DFT results

Crystal & Space group & System & Method & Remark & Result \\
\hline
bare rutile TiO2(110) & - & ordered monolayer of the thiol C11H24OS (R-SH → RS* + H*, R = 11-hydroxyundecyl, H* on a surface anion), 3.49 molecules per nm², 2 per cell & rev-vdW-DF2 & not checked against measurements; sensitive to the slab's thickness; protons moved, so the layer isn't quite the equation's product & grafting energy per molecule from the vapour onto the ungrafted surface (favourable when negative) -1.78 eV; energy change per unit area on reaction of the gas with the uncoated surface (negative if energy is released) -6.2 eV/nm² \\
aqueous peracetic acid–HF oxidation of the Si–Si bond of Si(SiH$_3$)$_3$–SiH$_3$ as a molecular model of silicon & - & 3 further explicit waters, etchant at 1 mol/L, its parts already together, multistep oxidation & r2SCAN-D4/SMD//B3LYP-D4 & this method missed its lab check; the change with temperature is unreliable & common logarithm of the transition-state theory (TST) rate per bond per second with 1 molar pre-associated etchant at 80 °C -3.1 \\
aqueous HF$_2$⁻ etch step that cleaves the Si-H bond of SiH(NH$_2$)$_2$-H (a cluster representing H-rich nitride or polysilazane) & - & 3 further explicit waters, etchant at 1 mol/L, associative path & PBE0-D3(BJ)/SMD//B3LYP-D4 & this method missed its lab check; the change with temperature is unreliable; probably overstates the barrier, as another protonated group would leave first & log10 of the pseudo-first-order Eyring rate constant per bond in s⁻¹ at 80 °C and 1 mol/L etchant 0.2 \\
reaction of Al(C$_2$H$_5$)I$_2$ with HI to form AlI$_3$ and C$_2$H$_6$ in the gas phase & - & - & transition-state theory with Eckart tunneling on ωB97M-V//ωB97X-D3(BJ) & this method missed its lab check on rates & log₁₀ of the second-order rate constant (cm³ molecule⁻¹ s⁻¹) in the infinite-pressure limit at 100 °C -17.3; log₁₀ of the second-order rate constant (cm³ molecule⁻¹ s⁻¹) in the infinite-pressure limit at 200 °C -16.6; log₁₀ of the second-order rate constant (cm³ molecule⁻¹ s⁻¹) in the infinite-pressure limit at 300 °C -16.1; log₁₀ of the second-order rate constant (cm³ molecule⁻¹ s⁻¹) in the infinite-pressure limit at 400 °C -15.7 \\
cubic gallium arsenide & - & Ga antisite on the As site paired with Ga-site Be (Ga$_\text{As}$–Be$_\text{Ga}$), charge -1, atom: Ga with 3 Ga at 2.38 Å, part of the defect & PBEsol ΔSCF on r2SCAN geometries & such values missed their lab check, which had only other elements; one k-point can split like atoms by about 0.3 eV; less sure, as charge may have moved towards the hole & Ga 2p core-level shift (CLS) referenced to the ideal bulk crystal -0.97 eV \\
gas-phase silylation ScCp2Cl + SiH4 → Sc(SiH3)CpCl + CpH & - & - & r2SCAN-D4//ωB97X-D3(BJ) & not checked against measurements; the saddle lies below the separated products & activation enthalpy at 298 K relative to the separated reactants on the singlet surface 115.9 kJ mol⁻¹ \\
(100)-oriented MgO with a clean surface & - & reaction MgCl2* + PEt3(g) → MgCl2(PEt3)* at a top Mg atom (originally bonded to 5 O), 1.41 nm² cell & ωB97M-V//r2SCAN+rVV10 & not checked against measurements; a state may be metastable & ligand uptake energy (negative = exothermic) -1.02 eV \\
aqueous cleavage of the Si-Si bond of Si(OH)3-SiH2PH2 (a cluster model of phosphorus-doped silicon) by F⁻ & - & 3 further explicit waters, etchant at 1 mol/L, an alternative to the lowest path found, associative path & r2SCAN-D4/SMD//B3LYP-D4 & this method missed its lab check & maximum Gibbs energy rise from the reactants or any minimum to a later transition state at 25 °C 45.1 kJ mol⁻¹ \\
zinc-blende SiGe & F-43m & Pd on Si's site, an ordered alloy, charge -1, spin 1/2, about C1 symmetry & PBEsol on HSE06 geometries & not the lowest state that a search found; the ground state is unsure; sensitive to the k-mesh & total net spin on germanium atoms 0.41 electrons; total net spin on palladium atoms 0.11 electrons; total net spin on silicon atoms 0.48 electrons \\
monoclinic ZrO2 & P21/c & C on O's site next to La on Zr's site, charge 0, spin 1/2, on the O site with 4 Zr at a mean 2.21 Å, about C1 symmetry, nucleus: Zr with 6 O at 2.03 to 2.22 Å and 1 C at 2.54 Å, 2.54 Å from the atom with the most spin & PBEsol on HSE06 geometries & - & quadrupolar coupling constant of ⁹¹Zr -31.1 MHz; Voronoi spin population of the atom 0.060 electrons \\
amorphous InGaZnO$_4$ (a-InGaZnO$_4$) & - & O atom (bonded to 2 In and 2 Zn; 3.85 Å from the defect) at an O vacancy with one H 2.7 Å away (charge -1; as H on metal; the missing O was bonded to 1 In and 2 Zn; the metals nearest to the vacant site are Zn at 1.2 Å, Zn at 1.8 Å, In at 2.3 Å, Ga at 2.9 Å and Ga at 2.9 Å) & HSE06 on r2SCAN geometries & such values missed their lab check; a learned potential made the glass; metals trap two of the electrons, and in HSE06 such forms are almost never as stable as charge +1 & oxygen-17 quadrupolar coupling C_Q 3.67 MHz \\
alpha-aluminum oxide & - & Cu in an interstitial position paired with Al-site Ga (Cu$_\text{i}$–Ga$_\text{Al}$), charge 0, spin 1/2, about C3 symmetry, nucleus: Al with 6 O at 1.85 to 2.00 Å, 2.79 Å from the atom with the most spin, mean of 3 alike & HSE06 & this charge is never the stable one; the isotropic part lacks core polarization & principal ²⁷Al hyperfine coupling of smallest magnitude -1.64 MHz; aluminum-27 A-tensor principal value ranked second by magnitude -2.83 MHz; ²⁷Al principal hyperfine constant A$_{ii}$ (largest in magnitude) -3.13 MHz \\
(0001) face of beta-Si$_3$N$_4$ with surface densities of 6.0 nm⁻² F and 6.0 nm⁻² NH & - & C atom (bonded to 3 H and C; 1.6 Å above the adsorbate-free surface's top heavy atom) of intact adsorbed AlEt3, coverage 0.67 per nm² & r2SCAN+rVV10 & at best metastable, as a reacted form is lower & d$_{min}$(C–H) 1.09 Å; max. C-H bond distance 1.10 Å; d(C–C) 1.53 Å \\
sphalerite-type ZnS(110) with one H$_2$S for each top-layer Zn, one third of them dissociated into SH and H & - & surface Zn atom (bonded to 3 S, and to Br of the adsorbate; 2.0 Å below the adsorbate-free surface's top heavy atom) beside reacted HBr (split into Br (on Zn) and H (on S)), coverage 0.82 per nm² & HSE06 ΔSCF on r2SCAN+rVV10 geometries & its lab check passed, but had no case like this; the surface is metastable, as it has a lower form; its calibration, in a metal, may not carry over; other products may be lower & binding energy E$_b$ of the zinc 2p3/2 level with respect to the vacuum level of the surface without adsorbates (calibrated to one measured line) 1026.49 eV \\
gas-phase reaction between ZrF$_4$ and GeH$_3$ yielding ZrF$_3$ and GeH$_3$F by abstraction & - & - & ωB97M-V//ωB97X-D3(BJ) & this method missed its lab check on transition metals' reaction enthalpies & ΔH$_{rxn}$ at 298 K 120.1 kJ mol⁻¹; Gibbs free energy change for the reaction at 100 °C and 1 bar 115.4 kJ mol⁻¹; Gibbs free energy change for the reaction at 200 °C and 1 bar 114.7 kJ mol⁻¹; Gibbs free energy change for the reaction at 300 °C and 1 bar 114.2 kJ mol⁻¹; Gibbs free energy change for the reaction at 400 °C and 1 bar 113.8 kJ mol⁻¹ \\
Ho:HfO$_2$ in the antipolar Pbca phase, 18.8 cation% Ho, with compensating V_O on 4.69% of O sites & - & stress-free, one quasi-random Hf26Ho6O61 cell & HSE06 on r2SCAN+rVV10 geometries & not checked against measurements; the polar phase is strongly distorted; a more distorted form of the stress-free antipolar phase is lower; 4f levels left out & highest occupied state relative to that of the ferroelectric Pca2_1 phase (anion alignment) -0.13 eV; ΔE$_C$ relative to the polar Pca21 phase (aligned at the anions) -0.10 eV \\